Within rVV10, a 2D form of ordered Ga0.5Al0.5Se0.5S0.5 (two monolayers stacked with a 180° twist, selenium above selenium) is found to have a binding energy of the two layers of 0.297 J/m².